According to DFT (r2SCAN), the Mg-Cu-Al compound Mg2Cu2Al3 (C2/m, No. 12) has a wavelength of the reflectance dip of 520 nm and a reflectance at the dip minimum of 63 %.
According to DFT (r2SCAN), gallium chromium neptunium oxide (Ga2CrNpO8) (Cmmm, No. 65) has a volume per atom of 11 Å^3/atom.
At the DFT (r2SCAN) level, the Mg-Rh-In compound MgRhIn4 (I4/mcm, No. 140) shows a CIELAB lightness L* of 80, a colour parameter a* of -1, a b* of 0.00 and a C*ab of 1.
According to DFT (r2SCAN), the Zr-Ni-Ru-Al compound ZrNiRuAl (F-43m, No. 216) has a net magnetic moment μ of 0.2 μB per atom.
At the DFT (r2SCAN) level, the Mn-Co-Sn compound MnCo2Sn3 (Cmmm, No. 65) shows a volume dependence of the magnetic moment, ∂ln m/∂ln V of 2.01 and an inverse volume compressibility of 97.8 GPa.
At the r²SCAN+U shifted to the HSE06 gap level, MgMnV(PO4)2F2 (P1, No. 1) shows a n∞ of 1.87, an ε_inf of 3.49, a n(589 nm) of 1.33, a Δn(λ → ∞) of 0.370, a birefringence (λ = 589 nm) of 0.878 and a photon energy at which the direct absorption coefficient reaches 1 μm⁻¹ of 1.65 eV.
At the r²SCAN+rVV10 level, AgHIBr (R3m) shows a conduction-band effective mass of 0.31 m_e.
According to r²SCAN+U, strontium manganese iron oxide (Sr5MnFe4O10) (Cmmm, No. 65) has a μ_0M_s of 0.17 T and a Fermi-level spin polarization of -79 %.
According to DFT (r2SCAN), the V-W-Mn compound V2WMn (P4/mmm, No. 123) has a V-projected spin moment magnitude from a calculation with spin-orbit coupling of 1.27 μB and a Mn-projected spin moment magnitude from a calculation with spin-orbit coupling of 2.84 μB.
According to r²SCAN+rVV10, (H3O)Ag(HSO4)2 (P21/c) has a bulk/shear modulus ratio of 2.58, a speed of longitudinal sound waves of 4.03 km s⁻¹, a transverse sound velocity of 2.04 km s⁻¹, an average speed of sound of 2.29 km s⁻¹, a Debye temperature (ΘD) of 314 K and a minimal lattice thermal conductivity (k_min) of 0.96 W m-1 K-1.
According to hybrid DFT (HSE06), Li6AsS5At (P1) has a calculated direct band gap of 2.28 eV, a bandgap calculated with spin–orbit coupling (SOC) of 1.83 eV and a calculated minimum direct band gap with spin-orbit coupling of 1.83 eV.
According to r²SCAN+rVV10, RbScP2S7 (C2, No. 5) has a conduction-band effective mass of 0.85 m_e.